Calculated properties

r2SCAN+rVV10 gives orthorhombic SrHfS3 [Cmcm] a density of 5.38 g/cm³ and a cohesive energy of 5.68 eV/atom.
r2SCAN gives tetragonal Sm2ThAlC [P4/mmm] a density of 7.47 g/cm³, an energy above competing phases of 11 meV/atom and a states at Fermi level of 0.43 per eV per atom.
r2SCAN predicts that Lu6YOs3 [P63mc] has a density of 11.95 g/cm³, an energy above competing phases of 69 meV/atom, a cohesive energy of 5.70 eV/atom and a states at Fermi level of 0.80 per eV per atom.
r2SCAN gives tetragonal CaNiSiN [P4/nmm] a density of 4.20 g/cm³, an energy above competing phases of 2 meV/atom, a cohesive energy of 5.06 eV/atom and a states at Fermi level of 0.23 per eV per atom.